Computed values

| Formula | Symmetry | System | Method | Remark | Energy of substitution [eV] |
|---|---|---|---|---|---|
| magnesium boronitride | P4/mmm, tetragonal | C(B), site fraction 1/8 | LDA | doubtful: it includes the strain energy of another functional's geometry | 2.90 |
| Nb5Ir7 | Pmm2 | Fe substituting for Ir (site 5 of 5), 1 in 14 | MACE-MPA-0 (machine-learned potential) | - | 0.96 |
| MgWRh6 | P4/mmm | Ca substituting for Mg, 1 in 4 | rev-vdW-DF2 | doubtful: it includes the strain energy of another functional's geometry | 0.42 |
| AgZnBi | C2/m, monoclinic | Cu(Zn), site fraction 1/8 | AM05 | doubtful: it includes the strain energy of another functional's geometry | 0.18 |
| Rb₂PdI₂Br₄ | I4/mmm, tetragonal | Se(Br), site fraction 1/16 | HSE | doubtful: it includes the strain energy of another functional's geometry | 1.69 |
| Fe₅RhPt₂ | I4/mmm, tetragonal | Ag(Rh), site fraction 1/4 | MACE-MPA-0 (machine-learned potential) | - | 1.26 |
| Sc₃Cu₂Ga₃ | Cmcm, orthorhombic | Ge(Ga) (10-fold site), site fraction 1/18 | r²SCAN+SOC | doubtful: it includes the strain energy of another functional's geometry | -0.31 |
| TaWS₄ | R3m, rhombohedral | P(S) (site 4 of 4), site fraction 1/16 | HSE06+D3(BJ) | doubtful: it includes the strain energy of another functional's geometry | 2.39 |
| ScRh₂Ni | P4/mmm, tetragonal | Ir(Rh), site fraction 1/16 | LDA | doubtful: it includes the strain energy of another functional's geometry | -0.05 |
| PbCd₃Se₂Te₂ | Cm, monoclinic | As(Te) (next to 4 Cd), site fraction 1/8 | r²SCAN | - | 1.57 |
| anti-CdI2-type dititanium monoxide | - | N(O), site fraction 1/9 | r²SCAN+rVV10 | - | 1.52 |
| tetragonal tungstic oxide | P4/ncc, tetragonal | Li(W), site fraction 1/8 | BLYP | doubtful: it includes the strain energy of another functional's geometry | 8.09 |
| SrZn₂ | P6/mmm, hexagonal | Ga(Zn), site fraction 1/24 | HSE | - | -0.48 |
| HfTaSe3Te | P3m1 | Sb substituting for Te, 1 in 4 | HSE06+D3(BJ) | doubtful: it includes the strain energy of another functional's geometry | 0.96 |
| WRh₃ | P6₃/mmc, hexagonal | Hf(W), site fraction 1/6 | r²SCAN+SOC | doubtful: it includes the strain energy of another functional's geometry | -2.17 |
| Fe₃Al₂Si₃ | P1̄, triclinic | Sb(Si) (6-fold site), site fraction 1/12 | WC | doubtful: it includes the strain energy of another functional's geometry | 1.98 |
| TiV | P4/nmm | Nb substituting for Ti, 1 in 16 | r²SCAN+SOC | - | -0.06 |
| Mg₂Ni₃As | P6₃/mmc, hexagonal | Ag(Mg), site fraction 1/12 | HSE | - | 1.00 |
| Ga₃Al₂N₂As₃ | Cm, monoclinic | Be(Al) (next to 2 N), site fraction 1/8 | GGA-PBEsol | doubtful | 0.90 |
| YAgS₂ | P3m1, trigonal | Cd(Ag), site fraction 1/9 | MACE-MPA-0+D3(BJ) (machine-learned potential) | - | 0.01 |
| Ni₂In₃ | P3̄m1, trigonal | Na(Ni), site fraction 1/12 | r²SCAN | - | 1.57 |
| Bi₂Sb₂Te₃ | R3̄m, rhombohedral | Pb(Bi), site fraction 1/8 | SCAN | doubtful: it includes the strain energy of another functional's geometry | 0.24 |
| Rh₄NiZnIn₂ | P4/mmm, tetragonal | Au(Zn), site fraction 1/4 | r²SCAN | - | 1.32 |
| HfPdZn4 | P6/mmm | Li substituting for Zn, 1 in 24 | HSE | - | 0.18 |
| tetragonal zirconium oxide | - | Pt(Zr), site fraction 1/16 | MACE-MPA-0 (machine-learned potential) | doubtful: it relaxed to a cell whose proportions differ from the given one's by over 8% | 8.58 |
| IrNiSe₄ | C2/m, monoclinic | S(Se) (next to 2 Ir and 1 Ni), site fraction 1/24 | rev-vdW-DF2 | doubtful: it includes the strain energy of another functional's geometry | -0.39 |
| MgNiSi₃ | C2/m, monoclinic | Cu(Ni), site fraction 1/10 | rMS-RPBEl | doubtful: it includes the strain energy of another functional's geometry | 1.31 |
| Ti₅Ge₃ | P6₃/mcm, hexagonal | Cd(Ge), site fraction 1/12 | PET-OMAD-S (machine-learned potential) | - | 2.65 |
| CuAu-type NbIr | - | Ca(Ir), site fraction 1/16 | HSE | - | 3.66 |
| WCo₃Ni₄ | I4/mmm, tetragonal | Fe(Co) (next to 4 Co and 8 Ni), site fraction 1/12 | vdW-DF2 | doubtful: it includes the strain energy of another functional's geometry | -0.24 |
| Ga₆N₃P₂As | C222, orthorhombic | Se(P), site fraction 1/4 | HSE | doubtful: it includes the strain energy of another functional's geometry | 0.85 |
| delta1-molybdenum mononitride | - | Na(Mo), site fraction 1/27 | MS-B86bl | doubtful: it includes the strain energy of another functional's geometry | -0.69 |